At the r²SCAN level, orthorhombic Sc2Rh5Te (Pbam, no. 55) shows a density of states at the Fermi level with spin-orbit coupling of 0.46 per eV per atom.

According to r²SCAN, FeGeOS (Pca21) has an O 2p PDOS per atom integrated over occupied states of 5.0, an occupied O 2p band centre relative to the VBM of -5.24 eV, a S 3p PDOS per atom integrated over occupied states of 4.9 and an occupied S 3p band centre relative to the VBM of -4.06 eV.

At the r²SCAN level, orthorhombic PdAl6 (Cmcm, no. 63) shows a width of the hyperbolic region of 0.00 eV and a ⟨ε_2^inter⟩ (800–2500 nm) of 86.

At the r²SCAN level, monoclinic Y3Ni4In2 (C2/m, no. 12) shows a R(450 nm) of 51 %, a R(550 nm) of 54 %, a R(633 nm) of 55 % and a R(650 nm) of 55 %.

According to r2SCAN+rVV10, trigonal Mg2In2Te5 (P-3m1, no. 164) has a ratio of bulk modulus to shear modulus of 2.03, a longitudinal sound velocity v_L of 3.09 km/s, a shear sound velocity of 1.68 km/s, an average speed of sound of 1.88 km/s, a Θ_D of 176 K and a glass limit of κ_lat of 0.35 W m-1 K-1.

According to r²SCAN, tetragonal Zr12AgZn3 (P4/mmm, no. 123) has a Zr 4d PDOS per atom integrated over occupied states of 3.3, a Zr 4d-band center vs. E_F (occupied states) of -1.27 eV, an Ag 4d PDOS per atom integrated over occupied states of 9.7, an Ag 4d-band center vs. E_F (occupied states) of -4.98 eV, a Zn 3d PDOS per atom integrated over occupied states of 9.9 and a Zn 3d-band center vs. E_F (occupied states) of -6.71 eV.

According to r²SCAN, cubic YRh4In (F-43m, no. 216) has a nearest-neighbour spacing d(Rh–Rh) of 2.60 angstrom, a shortest Rh–In bond length of 3.07 angstrom and a shortest Y–Rh bond length of 3.07 angstrom.

At the r²SCAN level, Ca2Mg12Au7 (P-6) shows a Ca 3d projected DOS at the Fermi level (states/eV per Ca atom) of 0.59 and an Au 5d projected DOS at the Fermi level (states/eV per Au atom) of 0.040.